Computed values

HSE06 on r2SCAN geometries predicts that an O atom (bonded to 3 In and 1 Zn; 2.49 Å from the defect) at an O vacancy holding one H (charge -1; as H on metal; the missing O was bonded to 1 In and 2 Ga; nearest metals Zn at 1.7 Å, In at 1.8 Å, In at 2.3 Å, In at 2.4 Å and Ga at 3.5 Å) in a-InGaZnO (In:Ga:Zn = 4:1:1) (remark: such values missed their lab check; a learned potential made the glass; metals trap two of the electrons, and in HSE06 such forms are almost never as stable as charge +1) has a ¹⁷O quadrupolar coupling constant C_Q of 1.84 MHz.

HSE06 on r2SCAN geometries predicts that an O atom (bonded to 1 In and 3 Zn; 3.94 Å from the defect) at interstitial H (charge -1; as a hydroxyl; nearest metals Zn at 2.3 Å, Zn at 2.3 Å, Zn at 2.6 Å, Zn at 2.7 Å and Zn at 2.9 Å) in indium zinc oxide (amorphous, 1 In per 5 Zn) (remark: such values missed their lab check; a learned potential made the glass; it may ionize in a larger cell; metals trap two of the electrons, and in HSE06 such forms are almost never as stable as charge +1) has a ¹⁷O quadrupolar coupling constant C_Q of 2.76 MHz.

LAK on r2SCAN geometries predicts that an O atom (bonded to 2 Ga and 2 Zn; 3.09 Å from the defect) at an O vacancy holding one H (charge +1; as H on metal; the missing O was bonded to 4 Zn; nearest metals Zn at 1.8 Å, Zn at 1.9 Å, Zn at 1.9 Å, Zn at 2.7 Å and Ga at 3.8 Å) in gallium zinc oxide (amorphous, 1 Ga per 5 Zn) (remark: such values missed their lab check; a learned potential made the glass) has a ¹⁷O quadrupolar coupling constant C_Q of 2.31 MHz.

HSE06 on r2SCAN geometries predicts that an O atom (bonded to 1 In, 1 Ga and 1 Zn; 2.47 Å from the defect) at an O vacancy holding two H (charge 0; as two H on metals; the missing O was bonded to 2 In, 1 Ga and 1 Zn; nearest metals Zn at 2.0 Å, Ga at 2.4 Å, In at 2.5 Å, In at 2.5 Å and Ga at 3.3 Å) in InGaZnO4 in a low-density amorphous state at 4.75 g/cm³ (remark: such values missed their lab check; a learned potential made the glass; the sign means little, as η is near 1) has a ¹⁷O quadrupolar coupling constant C_Q of -4.33 MHz.

DFT (r2SCAN) predicts that an O atom (bonded to 2 In and 1 Ga at 1.85 to 2.45 Å) in a-InGaZnO (In:Ga:Zn = 3:1:2) (melt-quench model no. 2, without defects) (remark: such values missed their lab check; a learned potential made the glass) has a ¹⁷O quadrupolar coupling constant C_Q of -3.13 MHz and a η_Q of 0.58.

DFT (r2SCAN) gives an O atom (bonded to 3 In and 1 Zn at 2.12 to 2.23 Å) in a-InGaZnO (In:Ga:Zn = 3:1:1) (melt-quench model no. 1, without defects) (remark: such values missed their lab check; a learned potential made the glass) a ¹⁷O quadrupolar coupling constant C_Q of -2.05 MHz and a η_Q of 0.41.

HSE06 on r2SCAN geometries predicts that an O atom (bonded to 1 Ga and 3 Zn; 3.15 Å from the defect) at an O vacancy (charge +2; the missing O was bonded to 1 Ga and 3 Zn; nearest metals Zn at 2.0 Å, Zn at 2.3 Å, Zn at 2.5 Å, Ga at 3.2 Å and Ga at 3.2 Å) in gallium zinc oxide (amorphous, 1 Ga per 1 Zn) (remark: such values missed their lab check; a learned potential made the glass; includes a lasting rearrangement of the glass) has a ¹⁷O quadrupolar coupling constant C_Q of -2.44 MHz.

DFT (r2SCAN) gives an O atom (bonded to 3 In; 2.61 Å from the defect) at an O vacancy holding two H (charge +2; as one H on metal and a hydroxyl; the missing O was bonded to 3 In; nearest metals In at 2.0 Å, In at 2.2 Å, In at 2.2 Å, Ga at 3.0 Å and Zn at 3.1 Å) in a-InGaZnO (In:Ga:Zn = 4:2:3) (remark: such values missed their lab check; a learned potential made the glass) a ¹⁷O quadrupolar coupling constant C_Q of 5.77 MHz and a η_Q of 0.33.

HSE06 on r2SCAN geometries predicts that an O atom (bonded to 1 In, 1 Ga and 1 Zn; 2.76 Å from the defect) at an O vacancy holding two H (charge 0; as two H on metals; the missing O was bonded to 1 In and 2 Ga; nearest metals Ga at 1.8 Å, In at 2.1 Å, Ga at 2.5 Å, Zn at 3.3 Å and Ga at 3.4 Å) in a-InGaZnO (In:Ga:Zn = 2:3:1) (remark: such values missed their lab check; a learned potential made the glass) has a ¹⁷O quadrupolar coupling constant C_Q of 5.98 MHz.

HSE06 on r2SCAN geometries gives an O atom (bonded to 3 Ga; to 2 Ga without the defect; 3.56 Å from the defect) at interstitial H (charge -1; as a hydroxyl; nearest metals Ga at 2.4 Å, Ga at 2.4 Å, Ga at 2.8 Å, Ga at 3.0 Å and Ga at 3.3 Å) in a-Ga2O3 (remark: such values missed their lab check; a learned potential made the glass; metals trap two of the electrons, and in HSE06 such forms are almost never as stable as charge +1; includes a lasting rearrangement of the glass; the sign means little, as η is near 1) a ¹⁷O quadrupolar coupling constant C_Q of -4.95 MHz.

HSE06 on r2SCAN geometries gives an O atom (bonded to 2 In and 2 Zn; 3.69 Å from the defect) at an O vacancy holding one H (charge +1; as H on metal; the missing O was bonded to 4 Zn; nearest metals Zn at 1.7 Å, Zn at 2.0 Å, Zn at 2.4 Å, Zn at 2.6 Å and Zn at 3.4 Å) in indium zinc oxide (amorphous, 1 In per 3 Zn) (remark: such values missed their lab check; a learned potential made the glass; includes a lasting rearrangement of the glass) a ¹⁷O quadrupolar coupling constant C_Q of 2.07 MHz.

DFT (r2SCAN) predicts that an O atom (bonded to 2 In and 2 Ga; 2.73 Å from the defect) at interstitial H (charge -1; as H on metal; nearest metals Ga at 1.5 Å, Ga at 2.7 Å, In at 2.8 Å, Ga at 3.0 Å and Ga at 3.0 Å) in a-InGaZnO (In:Ga:Zn = 1:2:1) (remark: such values missed their lab check; a learned potential made the glass; usually not the lowest form at this charge; includes a lasting rearrangement of the glass) has a ¹⁷O quadrupolar coupling constant C_Q of 2.09 MHz and a η_Q of 0.71.

LAK on r2SCAN geometries predicts that an O atom (bonded to 2 Ga and 1 Zn at 1.83 to 1.93 Å) in amorphous Ga-Zn oxide (Ga:Zn = 2:1) (defect-free, quenched sample 2) (remark: such values missed their lab check; a learned potential made the glass) has a ¹⁷O quadrupolar coupling constant C_Q of 4.33 MHz.

DFT (r2SCAN) predicts that an O atom (bonded to 2 Ga and 1 Zn; 2.63 Å from the defect) at interstitial H (charge +1; as a hydroxyl; nearest metals Zn at 2.3 Å, In at 2.6 Å, In at 2.8 Å, Ga at 2.8 Å and Zn at 3.3 Å) in a-InGaZnO (In:Ga:Zn = 1:1:2) (remark: such values missed their lab check; a learned potential made the glass) has a ¹⁷O quadrupolar coupling constant C_Q of 4.85 MHz and a η_Q of 0.55.

DFT (r2SCAN) gives an O atom (bonded to 2 In, 1 Ga and 1 Zn; 3.43 Å from the defect) at an O vacancy holding one H (charge +1; as H on metal; the missing O was bonded to 1 In, 1 Ga and 1 Zn; nearest metals Ga at 1.7 Å, Zn at 2.1 Å, In at 2.1 Å, In at 3.6 Å and In at 3.8 Å) in a-InGaZnO (In:Ga:Zn = 2:1:1) (remark: such values missed their lab check; a learned potential made the glass) a ¹⁷O quadrupolar coupling constant C_Q of 1.54 MHz and a η_Q of 0.48.

DFT (r2SCAN) predicts that an O atom (bonded to 1 In and 2 Ga; 2.75 Å from the defect) at an O vacancy (charge +2; the missing O was bonded to 1 In and 2 Ga; nearest metals Ga at 2.3 Å, Ga at 2.4 Å, In at 2.4 Å, Ga at 3.1 Å and Ga at 3.1 Å) in indium gallium oxide (amorphous, 2 In per 1 Ga) (remark: such values missed their lab check; a learned potential made the glass; the structure isn't a minimum in HSE06; includes a lasting rearrangement of the glass) has a ¹⁷O quadrupolar coupling constant C_Q of 6.14 MHz and a η_Q of 0.56.

DFT (r2SCAN) predicts that an O atom (bonded to 3 In and 1 Zn; 3.07 Å from the defect) at interstitial H (charge -1; as a hydroxyl; nearest metals In at 2.5 Å, In at 2.6 Å, In at 2.6 Å, In at 2.7 Å and Zn at 3.4 Å) in a-InGaZnO (In:Ga:Zn = 5:1:3) (remark: such values missed their lab check; a learned potential made the glass; it may ionize in a larger cell; metals trap two of the electrons, and in HSE06 such forms are almost never as stable as charge +1; includes a lasting rearrangement of the glass) has a ¹⁷O quadrupolar coupling constant C_Q of 1.88 MHz and a η_Q of 0.79.

DFT (r2SCAN) gives an O atom (bonded to 3 In and 1 Zn; 3.14 Å from the defect) at interstitial H (charge -1; as a hydroxyl; nearest metals In at 2.5 Å, In at 2.6 Å, In at 2.8 Å, In at 2.8 Å and Zn at 3.4 Å) in a-InGaZnO (In:Ga:Zn = 10:1:1) (remark: such values missed their lab check; a learned potential made the glass; it may ionize in a larger cell; metals trap two of the electrons, and in HSE06 such forms are almost never as stable as charge +1) a ¹⁷O quadrupolar coupling constant C_Q of 2.12 MHz and a η_Q of 0.78.

r2SCAN with semicore states predicts that an O atom (bonded to 1 Ga and 2 Zn at 1.82 to 1.92 Å) in gallium zinc oxide (amorphous, 1 Ga per 2 Zn) (melt-quench model no. 2, without defects) (remark: such values missed their lab check; a learned potential made the glass; the sign means little, as η is near 1) has a ¹⁷O quadrupolar coupling constant C_Q of 5.55 MHz.

HSE06 on r2SCAN geometries predicts that an O atom (bonded to 4 In; 3.63 Å from the defect) at an O vacancy holding two H (charge +2; as one H on metal and a hydroxyl; the missing O was bonded to 4 In; nearest metals In at 2.1 Å, In at 2.5 Å, In at 2.8 Å, In at 2.9 Å and In at 3.5 Å) in a-In2O3 (remark: such values missed their lab check; a learned potential made the glass) has a ¹⁷O quadrupolar coupling constant C_Q of -1.87 MHz.

HSE06 on r2SCAN geometries predicts that an O atom (bonded to 2 In and 2 Zn; 3.92 Å from the defect) at interstitial H (charge -1; as H on metal; nearest metals Zn at 1.7 Å, Zn at 1.7 Å, Zn at 1.8 Å, In at 2.9 Å and Zn at 3.3 Å) in a-InGaZnO (In:Ga:Zn = 5:1:6) (remark: such values missed their lab check; a learned potential made the glass; usually not the lowest form at this charge; includes a lasting rearrangement of the glass) has a ¹⁷O quadrupolar coupling constant C_Q of -2.77 MHz.

HSE06 on r2SCAN geometries predicts that an O atom (bonded to 1 In and 2 Ga; 2.63 Å from the defect) at an O vacancy holding one H (charge -1; as H on metal; the missing O was bonded to 1 In and 2 Ga; nearest metals Ga at 1.7 Å, In at 1.8 Å, Ga at 2.3 Å, Ga at 3.2 Å and Ga at 3.3 Å) in amorphous In-Ga-Zn oxide (In:Ga:Zn = 1:4:1) (remark: such values missed their lab check; a learned potential made the glass; metals trap two of the electrons, and in HSE06 such forms are almost never as stable as charge +1) has a ¹⁷O quadrupolar coupling constant C_Q of 4.67 MHz.

DFT (r2SCAN) gives an O atom (bonded to 2 In and 2 Zn; 3.06 Å from the defect) at an O vacancy (charge +2; the missing O was bonded to 1 In and 3 Zn; nearest metals In at 1.6 Å, Zn at 2.5 Å, Zn at 2.5 Å, Zn at 2.7 Å and Ga at 3.0 Å) in a-InGaZnO (In:Ga:Zn = 1:1:4) (remark: such values missed their lab check; a learned potential made the glass) a ¹⁷O quadrupolar coupling constant C_Q of -2.82 MHz and a η_Q of 0.16.

DFT (r2SCAN) predicts that an O atom (bonded to 3 In and 1 Zn; 3.61 Å from the defect) at interstitial H (charge -1; as a hydroxyl; nearest metals Zn at 2.2 Å, In at 2.6 Å, Zn at 2.9 Å, In at 3.1 Å and In at 3.1 Å) in indium zinc oxide (amorphous, 2 In per 1 Zn) (remark: such values missed their lab check; a learned potential made the glass; the structure isn't a minimum in HSE06; it may ionize in a larger cell; metals trap two of the electrons, and in HSE06 such forms are almost never as stable as charge +1; includes a lasting rearrangement of the glass) has a ¹⁷O quadrupolar coupling constant C_Q of 1.52 MHz and a η_Q of 0.50.

LAK on r2SCAN geometries gives an O atom (bonded to 4 In at 2.29 to 2.33 Å) in indium gallium oxide (amorphous, 3 In per 1 Ga) (melt-quench model no. 4, without defects) (remark: such values missed their lab check; a learned potential made the glass; the sign means little, as η is near 1) a ¹⁷O quadrupolar coupling constant C_Q of 2.54 MHz.

LAK on r2SCAN geometries predicts that an O atom (bonded to 2 In and 2 Zn; 2.94 Å from the defect) at an O vacancy (charge 0; the missing O was bonded to 3 In; nearest metals In at 1.8 Å, In at 1.9 Å, In at 2.7 Å, Zn at 3.0 Å and Zn at 3.3 Å) in indium zinc oxide (amorphous, 1 In per 1 Zn) (remark: such values missed their lab check; a learned potential made the glass) has a ¹⁷O quadrupolar coupling constant C_Q of 3.21 MHz.